Within r²SCAN+U, monoclinic Mg3FeO4 (space group C2/m) (temperature: 300) (remark: without scattering by spins) is found to have a lattice thermal conductivity in its best direction at 300 K by the Boltzmann equation in r2SCAN+U of 24.11 W/(m K), a mean lattice thermal conductivity with one isotope of each element at 300 K by the Boltzmann equation in r2SCAN+U of 20.62 W/(m K), a lattice thermal conductivity along a at 300 K by the Boltzmann equation in r2SCAN+U of 19.69 W/(m K), a lattice thermal conductivity along b at 300 K by the Boltzmann equation in r2SCAN+U of 16.63 W/(m K) and a lattice thermal conductivity along c at 300 K by the Boltzmann equation in r2SCAN+U of 23.04 W/(m K). monoclinic Cu2MgSiO5 (space group C2/m) (temperature: 300) was studied in r²SCAN+U (remark: without scattering by spins), where its lattice thermal conductivity in its best direction at 300 K by the Boltzmann equation in r2SCAN+U equals 10.28 W/(m K), its mean lattice thermal conductivity with one isotope of each element at 300 K by the Boltzmann equation in r2SCAN+U equals 6.56 W/(m K), its lattice thermal conductivity along a at 300 K by the Boltzmann equation in r2SCAN+U equals 6.69 W/(m K), its lattice thermal conductivity along b at 300 K by the Boltzmann equation in r2SCAN+U equals 5.25 W/(m K) and its lattice thermal conductivity along c at 300 K by the Boltzmann equation in r2SCAN+U equals 10.00 W/(m K). Within r²SCAN+U, orthorhombic CuCrTeO6 (space group Pnn2) (temperature: 300) (remark: without scattering by electrons or spins) is found to have a lattice thermal conductivity in its best direction at 300 K by the Boltzmann equation in r2SCAN+U of 19.32 W/(m K), a mean lattice thermal conductivity with one isotope of each element at 300 K by the Boltzmann equation in r2SCAN+U of 17.98 W/(m K), a lattice thermal conductivity along a at 300 K by the Boltzmann equation in r2SCAN+U of 16.24 W/(m K), a lattice thermal conductivity along b at 300 K by the Boltzmann equation in r2SCAN+U of 17.36 W/(m K) and a lattice thermal conductivity along c at 300 K by the Boltzmann equation in r2SCAN+U of 19.32 W/(m K). Sr3Fe2MoO9 (space group P-3c1) (temperature: 300) was studied in r²SCAN+U (remark: without scattering by spins), where its lattice thermal conductivity in its best direction at 300 K by the Boltzmann equation in r2SCAN+U equals 2.12 W/(m K), its mean lattice thermal conductivity with one isotope of each element at 300 K by the Boltzmann equation in r2SCAN+U equals 1.91 W/(m K), its lattice thermal conductivity along a at 300 K by the Boltzmann equation in r2SCAN+U equals 1.78 W/(m K), its lattice thermal conductivity along b at 300 K by the Boltzmann equation in r2SCAN+U equals 1.78 W/(m K) and its lattice thermal conductivity along c at 300 K by the Boltzmann equation in r2SCAN+U equals 2.12 W/(m K). Within r²SCAN+U, LiMnVO4 (space group Cmcm) (temperature: 300) (remark: without scattering by spins) is found to have a lattice thermal conductivity in its best direction at 300 K by the Boltzmann equation in r2SCAN+U of 6.95 W/(m K), a mean lattice thermal conductivity with one isotope of each element at 300 K by the Boltzmann equation in r2SCAN+U of 6.21 W/(m K), a lattice thermal conductivity along a at 300 K by the Boltzmann equation in r2SCAN+U of 6.08 W/(m K), a lattice thermal conductivity along b at 300 K by the Boltzmann equation in r2SCAN+U of 5.55 W/(m K) and a lattice thermal conductivity along c at 300 K by the Boltzmann equation in r2SCAN+U of 6.95 W/(m K). Within r²SCAN+U, LaMoO3 (space group Pnma) (temperature: 300) (remark: without scattering by spins) is found to have a lattice thermal conductivity in its best direction at 300 K by the Boltzmann equation in r2SCAN+U of 5.43 W/(m K), a mean lattice thermal conductivity with one isotope of each element at 300 K by the Boltzmann equation in r2SCAN+U of 5.30 W/(m K), a lattice thermal conductivity along a at 300 K by the Boltzmann equation in r2SCAN+U of 5.28 W/(m K), a lattice thermal conductivity along b at 300 K by the Boltzmann equation in r2SCAN+U of 5.04 W/(m K) and a lattice thermal conductivity along c at 300 K by the Boltzmann equation in r2SCAN+U of 5.43 W/(m K). Within r²SCAN+U, triclinic PdV2O6 (space group P-1) (temperature: 300) is found to have a lattice thermal conductivity in its best direction at 300 K by the Boltzmann equation in r2SCAN+U of 10.67 W/(m K), a mean lattice thermal conductivity with one isotope of each element at 300 K by the Boltzmann equation in r2SCAN+U of 8.08 W/(m K), a share of the heat-carrying phonons' scattering that is by four-phonon collisions at 300 K by the Boltzmann equation in r2SCAN+U of 7.8 %, a free path beyond which half of the heat is carried at 300 K by the Boltzmann equation in r2SCAN+U of 12.1 nm, a lattice thermal conductivity along a at 300 K by the Boltzmann equation in r2SCAN+U of 9.03 W/(m K) and a lattice thermal conductivity along b at 300 K by the Boltzmann equation in r2SCAN+U of 9.83 W/(m K). tetragonal NiTiTeO6 (space group P42nm) (temperature: 300) was studied in r²SCAN+U (remark: without scattering by spins), where its lattice thermal conductivity in its best direction at 300 K by the Boltzmann equation in r2SCAN+U equals 15.73 W/(m K), its mean lattice thermal conductivity with one isotope of each element at 300 K by the Boltzmann equation in r2SCAN+U equals 15.93 W/(m K), its lattice thermal conductivity along a at 300 K by the Boltzmann equation in r2SCAN+U equals 15.73 W/(m K), its lattice thermal conductivity along b at 300 K by the Boltzmann equation in r2SCAN+U equals 15.73 W/(m K) and its lattice thermal conductivity along c at 300 K by the Boltzmann equation in r2SCAN+U equals 15.59 W/(m K). triclinic Gd3CuO6 (space group P-1) (temperature: 300, grain: 20) was studied in r²SCAN+U (remark: without scattering by spins), where its lattice thermal conductivity in its best direction at 300 K by the Boltzmann equation in r2SCAN+U equals 4.10 W/(m K), its mean lattice thermal conductivity with one isotope of each element at 300 K by the Boltzmann equation in r2SCAN+U equals 3.65 W/(m K), its lattice thermal conductivity along a at 300 K by the Boltzmann equation in r2SCAN+U equals 4.08 W/(m K), its lattice thermal conductivity along b at 300 K by the Boltzmann equation in r2SCAN+U equals 3.69 W/(m K) and its lattice thermal conductivity along c at 300 K by the Boltzmann equation in r2SCAN+U equals 3.25 W/(m K). orthorhombic ScVO3 (space group Ibca) (temperature: 300) was studied in r²SCAN+U (remark: without scattering by spins), where its lattice thermal conductivity in its best direction at 300 K by the Boltzmann equation in r2SCAN+U equals 16.93 W/(m K), its mean lattice thermal conductivity with one isotope of each element at 300 K by the Boltzmann equation in r2SCAN+U equals 16.31 W/(m K), its lattice thermal conductivity along a at 300 K by the Boltzmann equation in r2SCAN+U equals 16.76 W/(m K), its lattice thermal conductivity along b at 300 K by the Boltzmann equation in r2SCAN+U equals 16.93 W/(m K) and its lattice thermal conductivity along c at 300 K by the Boltzmann equation in r2SCAN+U equals 15.22 W/(m K). Within r²SCAN+U, monoclinic KNaMnO2 (space group C2/m) (temperature: 300) (remark: without scattering by spins) is found to have a lattice thermal conductivity in its best direction at 300 K by the Boltzmann equation in r2SCAN+U of 5.41 W/(m K), a mean lattice thermal conductivity with one isotope of each element at 300 K by the Boltzmann equation in r2SCAN+U of 3.67 W/(m K), a lattice thermal conductivity along a at 300 K by the Boltzmann equation in r2SCAN+U of 5.08 W/(m K), a lattice thermal conductivity along b at 300 K by the Boltzmann equation in r2SCAN+U of 2.14 W/(m K) and a lattice thermal conductivity along c at 300 K by the Boltzmann equation in r2SCAN+U of 4.00 W/(m K). monoclinic Na2Ni3O6 (space group C2/m) (temperature: 300) was studied in r²SCAN+U (remark: without scattering by spins), where its lattice thermal conductivity in its best direction at 300 K by the Boltzmann equation in r2SCAN+U equals 15.90 W/(m K), its mean lattice thermal conductivity with one isotope of each element at 300 K by the Boltzmann equation in r2SCAN+U equals 11.60 W/(m K), its lattice thermal conductivity along a at 300 K by the Boltzmann equation in r2SCAN+U equals 15.90 W/(m K), its lattice thermal conductivity along b at 300 K by the Boltzmann equation in r2SCAN+U equals 14.14 W/(m K) and its lattice thermal conductivity along c at 300 K by the Boltzmann equation in r2SCAN+U equals 5.21 W/(m K). Within r²SCAN+U, triclinic Mn3Cr(PO4)4 (space group P1) (temperature: 300) (remark: without scattering by spins) is found to have a lattice thermal conductivity in its best direction at 300 K by the Boltzmann equation in r2SCAN+U of 6.15 W/(m K), a mean lattice thermal conductivity with one isotope of each element at 300 K by the Boltzmann equation in r2SCAN+U of 5.88 W/(m K), a lattice thermal conductivity along a at 300 K by the Boltzmann equation in r2SCAN+U of 5.97 W/(m K), a lattice thermal conductivity along b at 300 K by the Boltzmann equation in r2SCAN+U of 6.11 W/(m K) and a lattice thermal conductivity along c at 300 K by the Boltzmann equation in r2SCAN+U of 5.53 W/(m K). Ca2PN3 (space group Cmce) was studied in r²SCAN+U+rVV10, where its lattice thermal conductivity in its best direction at 300 K by the Boltzmann equation in r2SCAN+U equals 9.98 W/(m K). Within r²SCAN+U, monoclinic Cu3MgFe2O8 (space group C2/m) (temperature: 300) (remark: without scattering by electrons or spins) is found to have a lattice thermal conductivity in its best direction at 300 K by the Boltzmann equation in r2SCAN+U of 19.06 W/(m K), a mean lattice thermal conductivity with one isotope of each element at 300 K by the Boltzmann equation in r2SCAN+U of 17.01 W/(m K), a lattice thermal conductivity along a at 300 K by the Boltzmann equation in r2SCAN+U of 17.83 W/(m K), a lattice thermal conductivity along b at 300 K by the Boltzmann equation in r2SCAN+U of 19.06 W/(m K) and a lattice thermal conductivity along c at 300 K by the Boltzmann equation in r2SCAN+U of 13.70 W/(m K). Within r²SCAN+U, rhombohedral MgNi4O8 (space group R-3m) (temperature: 300) (remark: without scattering by spins) is found to have a lattice thermal conductivity in its best direction at 300 K by the Boltzmann equation in r2SCAN+U of 39.49 W/(m K), a mean lattice thermal conductivity with one isotope of each element at 300 K by the Boltzmann equation in r2SCAN+U of 32.59 W/(m K), a lattice thermal conductivity along a at 300 K by the Boltzmann equation in r2SCAN+U of 39.49 W/(m K), a lattice thermal conductivity along b at 300 K by the Boltzmann equation in r2SCAN+U of 39.49 W/(m K) and a lattice thermal conductivity along c at 300 K by the Boltzmann equation in r2SCAN+U of 15.13 W/(m K). Within r²SCAN+U, cubic Cu6CrO8 (space group Fm-3m) (temperature: 300) (remark: without scattering by spins) is found to have a lattice thermal conductivity in its best direction at 300 K by the Boltzmann equation in r2SCAN+U of 11.94 W/(m K), a mean lattice thermal conductivity with one isotope of each element at 300 K by the Boltzmann equation in r2SCAN+U of 12.32 W/(m K), a lattice thermal conductivity along a at 300 K by the Boltzmann equation in r2SCAN+U of 11.94 W/(m K), a lattice thermal conductivity along b at 300 K by the Boltzmann equation in r2SCAN+U of 11.94 W/(m K) and a lattice thermal conductivity along c at 300 K by the Boltzmann equation in r2SCAN+U of 11.94 W/(m K). monoclinic Mn3(SeO3)4 (space group P21/c) (temperature: 300) was studied in r²SCAN+U (remark: without scattering by spins), where its lattice thermal conductivity in its best direction at 300 K by the Boltzmann equation in r2SCAN+U equals 2.58 W/(m K), its mean lattice thermal conductivity with one isotope of each element at 300 K by the Boltzmann equation in r2SCAN+U equals 2.05 W/(m K), its lattice thermal conductivity along a at 300 K by the Boltzmann equation in r2SCAN+U equals 1.75 W/(m K), its lattice thermal conductivity along b at 300 K by the Boltzmann equation in r2SCAN+U equals 1.97 W/(m K) and its lattice thermal conductivity along c at 300 K by the Boltzmann equation in r2SCAN+U equals 2.57 W/(m K). Within r²SCAN+U, tetragonal magnesium orthotitanate (temperature: 300) is found to have a lattice thermal conductivity in its best direction at 300 K by the Boltzmann equation in r2SCAN+U of 14.58 W/(m K), a mean lattice thermal conductivity with one isotope of each element at 300 K by the Boltzmann equation in r2SCAN+U of 14.28 W/(m K), a share of the heat-carrying phonons' scattering that is by four-phonon collisions at 300 K by the Boltzmann equation in r2SCAN+U of 3.0 %, a free path beyond which half of the heat is carried at 300 K by the Boltzmann equation in r2SCAN+U of 103.5 nm, a lattice thermal conductivity along a at 300 K by the Boltzmann equation in r2SCAN+U of 13.96 W/(m K) and a lattice thermal conductivity along b at 300 K by the Boltzmann equation in r2SCAN+U of 13.96 W/(m K). Within r²SCAN+U, double perovskite Ba2NiMoO6 (temperature: 300) (remark: without scattering by spins) is found to have a lattice thermal conductivity in its best direction at 300 K by the Boltzmann equation in r2SCAN+U of 6.59 W/(m K), a mean lattice thermal conductivity with one isotope of each element at 300 K by the Boltzmann equation in r2SCAN+U of 6.69 W/(m K), a lattice thermal conductivity along a at 300 K by the Boltzmann equation in r2SCAN+U of 6.59 W/(m K), a lattice thermal conductivity along b at 300 K by the Boltzmann equation in r2SCAN+U of 6.59 W/(m K) and a lattice thermal conductivity along c at 300 K by the Boltzmann equation in r2SCAN+U of 6.59 W/(m K). monoclinic PbCuAsO4 (space group P2/c) (temperature: 300) was studied in r²SCAN+U+rVV10, where its lattice thermal conductivity in its best direction at 300 K by the Boltzmann equation in r2SCAN+U equals 2.36 W/(m K), its mean lattice thermal conductivity with one isotope of each element at 300 K by the Boltzmann equation in r2SCAN+U equals 1.87 W/(m K), its share of the heat-carrying phonons' scattering that is by four-phonon collisions at 300 K by the Boltzmann equation in r2SCAN+U equals 26.3 %, its free path beyond which half of the heat is carried at 300 K by the Boltzmann equation in r2SCAN+U equals 17.9 nm, its lattice thermal conductivity along a at 300 K by the Boltzmann equation in r2SCAN+U equals 1.71 W/(m K) and its lattice thermal conductivity along b at 300 K by the Boltzmann equation in r2SCAN+U equals 1.54 W/(m K). monoclinic CoSn(PO4)2 (space group C2/m) (temperature: 300, grain: 50) was studied in r²SCAN+U (remark: without scattering by spins), where its lattice thermal conductivity in its best direction at 300 K by the Boltzmann equation in r2SCAN+U equals 8.85 W/(m K), its mean lattice thermal conductivity with one isotope of each element at 300 K by the Boltzmann equation in r2SCAN+U equals 7.21 W/(m K), its lattice thermal conductivity along a at 300 K by the Boltzmann equation in r2SCAN+U equals 7.46 W/(m K), its lattice thermal conductivity along b at 300 K by the Boltzmann equation in r2SCAN+U equals 8.85 W/(m K) and its lattice thermal conductivity along c at 300 K by the Boltzmann equation in r2SCAN+U equals 5.02 W/(m K). Within r²SCAN+U, orthorhombic MnSn2O6 (space group Pbcn) (temperature: 300) (remark: without scattering by spins) is found to have a lattice thermal conductivity in its best direction at 300 K by the Boltzmann equation in r2SCAN+U of 18.96 W/(m K), a mean lattice thermal conductivity with one isotope of each element at 300 K by the Boltzmann equation in r2SCAN+U of 17.53 W/(m K), a lattice thermal conductivity along a at 300 K by the Boltzmann equation in r2SCAN+U of 15.29 W/(m K), a lattice thermal conductivity along b at 300 K by the Boltzmann equation in r2SCAN+U of 16.72 W/(m K) and a lattice thermal conductivity along c at 300 K by the Boltzmann equation in r2SCAN+U of 18.96 W/(m K). Within r²SCAN+U, rhombohedral Mn2CrSbO6 (space group R3) (temperature: 300) (remark: without scattering by spins) is found to have a lattice thermal conductivity in its best direction at 300 K by the Boltzmann equation in r2SCAN+U of 10.61 W/(m K), a mean lattice thermal conductivity with one isotope of each element at 300 K by the Boltzmann equation in r2SCAN+U of 9.39 W/(m K), a lattice thermal conductivity along a at 300 K by the Boltzmann equation in r2SCAN+U of 10.61 W/(m K), a lattice thermal conductivity along b at 300 K by the Boltzmann equation in r2SCAN+U of 10.61 W/(m K) and a lattice thermal conductivity along c at 300 K by the Boltzmann equation in r2SCAN+U of 6.89 W/(m K).